Calculated properties

tetragonal PdSb$_2$O$_4$ (space group P4/ncc, tetragonal) / r2SCAN / unscreened plasma energy of the conduction electrons 0.83 eV / lowest principal unscreened plasma frequency 0.75 eV / lowest plasmon energy 0.44 eV / extent of the optically clear region above the plasmon energy 0.23 eV / opaque-surface solar absorptance α$_{sol}$ 81 % / T$_{vis}$ of a 10 nm film 77 %
monoclinic Sn$_3$ZrNa$_2$Se$_6$ (space group C2/m, monoclinic) / r²SCAN+rVV10 / size of the Zr NMR quadrupolar coupling C$_Q$ 21.8 MHz / highest ν$_{NQR}$(Zr) 6.52 MHz